KLaMnWO$_{6}$ in P2$_{1}$
functional: r2SCAN+U
energy above hull (E$_{hull}$): 0.0 meV/atom
ρ$_{calc}$: 6.52 g/cc

ordered Rb$_{0.5}$Na$_{0.5}$CdSb in P$\bar{3}$m1
functional: r2SCAN+rVV10
DOS at E$_{F}$ with SOC: 0.008 per eV per atom

Ag2CdSiSe2S2 in C2
functional: r2SCAN
stiffness matrix element C$_{11}$: 74.1 GPa
stiffness matrix element C$_{12}$: 48.0 GPa
stiffness matrix element C$_{13}$: 44.2 GPa
stiffness matrix element C$_{22}$: 69.2 GPa
stiffness matrix element C$_{23}$: 50.3 GPa
stiffness matrix element C$_{33}$: 77.0 GPa

Y$_{5}$Zr in Cm
functional: r2SCAN
average Y Bader charge: 0.46 e
average Zr Bader charge: -2.15 e